First-principles data

Within DFT (PBE), InGa2As3 in Cm (+3% shear strain between [100] and [010]) is found to have a mean distance to the nearest neighbour of 2.522 Å, a shortest distance from Ga to its first shell of neighbours of 2.467 Å and a longest distance from Ga to its first shell of neighbours of 2.563 Å.
SrFe2As2 in I4/mmm (in the CaFe2As2 lattice) was studied in DFT (PBEsol), where its mean distance to the nearest neighbour equals 2.437 Å and its mean distance from the Sr site to its 16 nearest neighbours equals 3.169 Å.
Within PBE+D3(BJ), HfReS2Se2 in P-6m2 ((0001)-plane biaxial strain: +2.4%, cell clamped out of plane) is found to have a mean distance to the nearest neighbour of 2.555 Å, a shortest distance from Se to its first shell of neighbours of 2.656 Å and a longest distance from Se to its first shell of neighbours of 2.656 Å.
CdP in Pbca (on the lattice of CdAs) was studied in DFT (PBE), where its mean distance to the nearest neighbour equals 2.463 Å and its mean distance from the P site to its 5 nearest neighbours equals 2.704 Å.